Crystal	Symmetry	System	Functional	Remark	Result
Fe<sub>7</sub>Co<sub>2</sub> intermetallic	P-3m1	(01-13) surface	r²SCAN	-	surface formation energy 2.61 J/m2
Rb<sub>2</sub>Pb<sub>2</sub>O<sub>3</sub> (rubidium lead oxide)	I2<sub>1</sub>3	(3 0 1) surface	r2SCAN+rVV10	may be polar	surface formation energy 0.60 J/m2
MoSi2-type OsAl<sub>2</sub>	-	temperature: 300	r²SCAN	-	r2SCAN Boltzmann-transport lattice thermal conductivity κ<sub>l</sub> along the best-conducting direction at 300 K 23.35 W/(m K); direction-averaged phonon thermal conductivity of the isotopically pure crystal at 300 K from the Boltzmann transport equation with r2SCAN 23.53 W/(m K); τ<sub>4ph</sub>⁻¹/τ<sub>tot</sub>⁻¹ for heat-carrying modes (r2SCAN-BTE, T = 300 K) 3.0 %; phonon MFP at 50% of cumulative κ<sub>L</sub> at 300 K from the Boltzmann transport equation with r2SCAN 67.2 nm; lattice contribution to the thermal conductivity along a at 300 K (Boltzmann transport, r2SCAN functional) 23.35 W/(m K); phonon thermal conductivity along b at 300 K from r²SCAN Boltzmann transport calculations 23.35 W/(m K)
cubic strontium dichloride	-	-	diffusion Monte Carlo on cohesion (with LDA's fixed nodes, against r2SCAN+rVV10)	-	cohesive energy correction ΔE<sub>coh</sub> from diffusion quantum Monte Carlo -0.11 eV per atom
Li<sub>2</sub>PtIn<sub>8</sub> intermetallic	P4/mmm	-	r²SCAN	-	V/N 22.7 A^3/atom
Mn<sub>3</sub>Fe<sub>4</sub> intermetallic	I4/mmm	-	r²SCAN	-	theoretical density 7.29 g/cm3; energy above the convex hull of competing phases 62 meV per atom; cohesive energy per atom 3.99 eV per atom; DOS(E<sub>F</sub>) 0.75 per eV per atom
Fe6Ga5	C2/m	-	PBEsol+DMFT at 600 K with a fixed double counting	-	share of the density of states projected onto magnetic ions at the poorer gap edge in dynamical mean-field theory (0 if there is no gap or a wide band sets it) 0.00 %; site-averaged persistent magnetic moment μ_Fe in DMFT 1.54 Bohr magnetons
MnVO<sub>4</sub> (manganese vanadium oxide)	Imma	-	r2SCAN+U	-	shear modulus G 72 GPa; E-modulus 182 GPa